First-principles data

PBEsol (partly with r2SCAN force constants) + T-matrix and Boltzmann transport gives the point defect As_{Ga} in ZnInGaO₄ (indium gallium zinc oxide) in R3m, #160 (ordered model, q = +2, n_def = 1×10²⁰ cm⁻³, T = 300 K, BTE-RTA without phonon-carrier scattering) (remark: the same calculation in r2SCAN missed its lab check on dopants that give free carriers; the defect's scattering is probably a little low; the real, disordered material conducts heat much less well) a phonon mean free path at 50% cumulative thermal conductivity of 200 nm.